Crystal	Space group	Case	Theory	Remark	Result
GeSi2	P-3m1	neutral Si_i, biaxially strained by -1.2% in the (0001) plane ({111} in cubic notation), cell of 54 atoms, germanium-rich conditions	PET-OMAD-S (machine-learned potential)	-	formation energy 3.26 eV
intermetallic Ni3Fe	I4/mmm	(100)-oriented surface, 7.0 Å slab	PBEsol	-	density of states within about 0.2 eV of the Fermi level 1.125 states/eV per atom; spin polarisation near the Fermi level -64.85 %; largest spin moment on one atom 2.989 μB
KO3Br	R3m	(11-20) surface, 9.1 Å film	PBE	-	mean distance to the nearest neighbour 1.906 Å; distance between the film's outermost nuclei 7.869 Å; shortest distance between two atoms 1.680 Å
Pt3Se4Te2	P3m1	-	PBE+D3(BJ)	-	density of states within about 0.4 eV of the Fermi level 0.299 states/eV per atom
Zn2SeTe	R3m	(11-20) surface, 4.2 Å film	HSE06@PBE	-	electron affinity 3.02 eV
Al3GaN3P	P3m1	In_Al (next to 1 N), 1 of 12 replaced	PBE	-	substitution energy 2.53 eV
zinc blende SiGe	F-43m	(110)-oriented surface, 7.9 Å film with H-terminated surfaces	PBE	-	distance between the film's outermost nuclei other than H 5.884 Å; shortest distance between two atoms other than H 2.410 Å
Bi2O3	P-421c	(001) surface, 8.3 Å film	optB88-vdW	-	ionization energy 6.66 eV
potassium sodium titanium fluoride (KNaTiF6)	F-43m	Cs_K, 1 of 4 replaced	PET-OMat-S (machine-learned potential)	-	substitution energy 0.10 eV
TiSiC2	Cm	As substituting for C (site 8 of 8), 1 in 24	LDA	doubtful: the moment doesn't fit the electron count, so bands are partly filled on this k-mesh	net spin moment of the cell 0.900 μB; largest spin moment on one atom 0.175 μB
titanium monosilicide	Cmmm	-	LDA	-	density of states within about 0.2 eV of the Fermi level 0.566 states/eV per atom
zirconium tin oxide (ZrSnO4)	I41/amd	-	PBE0@PBE	-	calculated smallest direct gap 4.901 eV
Al2Zr4CS	P-3m1	B_C, 1 of 4 replaced	PBE	-	density of states within about 0.4 eV of the Fermi level 0.502 states/eV per atom
antimony telluride	R-3m	nanosheet, 1-layer	PBE+D3(BJ)	-	formation energy -0.03 eV/atom
B2PN	P-4m2	C_P, 1 of 8 replaced	PBE	doubtful	substitution energy -0.31 eV
InBi	P4/nmm	under +0.5% of biaxial strain in the (001) plane	AM05	-	density of states within about 0.4 eV of the Fermi level 0.370 states/eV per atom
magnesium indium antimonide (MgIn2Sb)	Cm	(010)-oriented surface, 10.3 Å slab	PBE+D3	doubtful: it includes the strain energy of another functional's geometry	surface energy 0.55 J/m2
CdPb2S2Se	P3m1	neutral Se_Pb (next to 6 S), 24-atom cell, μ_i = μ_i(pure element)	PET-OMAD-S (machine-learned potential)	-	formation energy 1.79 eV
magnesium zinc oxide (Mg3Zn2O5)	Immm	(010)-oriented surface, 8.5 Å slab	LDA	doubtful: the cell isn't fully relaxed	electron affinity 2.88 eV
C15 Ru2La	-	-	BLYP	-	density of states within about 0.4 eV of the Fermi level 1.420 states/eV per atom
GeSb2S2Te2	R3m	nanosheet, number of layers: 2	LDA	doubtful	ionization energy 3.54 eV
magnesium zinc oxide (Mg4ZnO5)	I4/mmm	(110)-oriented surface, 6.3 Å slab	revPBE+D3(BJ)	doubtful: it includes the strain energy of another functional's geometry	surface energy 1.63 J/m2
A15 trichromium silicide	-	As_Si, 12.5% As substitution	TPSS	-	density of states within about 0.4 eV of the Fermi level 0.696 states/eV per atom
silver lead hafnium selenide (Ag2PbHfSe4)	C2	-	PBE	-	volume 30.8 Å³/atom
Sn2Ge2Se5S3	-	nanosheet	PET-OMat-S (machine-learned potential)	-	formation energy -0.24 eV/atom
Heusler FeCo2Si	-	Ni_Fe, 1 of 8 replaced	r2SCAN+rVV10	doubtful	density of states within about 0.4 eV of the Fermi level 0.333 states/eV per atom; spin polarisation near the Fermi level -8.77 %
NbTa3C3Si	Immm	-	PBE	-	density of states within about 0.4 eV of the Fermi level 0.446 states/eV per atom
lithium titanium oxide (LiTi2O4)	Imm2	(010)-oriented surface, 6.0 Å slab	PBEsol	-	work function 2.63 eV
NaCl-type yttrium arsenide	-	(001)-oriented surface, 23.0 Å slab	r2SCAN	-	calculated band gap 0.00 eV
bismuth oxyselenide	I4/mmm	neutral V_Bi, calculated in a cell of 25 atoms	PBE	-	mean outward shift of the defect site's first shell of neighbours 0.179 Å; largest shift of a host atom 0.180 Å
germanium monoxide	P4/nmm	nanosheet, 1-layer	GLLB-SC	-	calculated band gap 4.61 eV
BaSrCaMoO6	F-43m	-	HSE06@PBE	-	calculated band gap 3.92 eV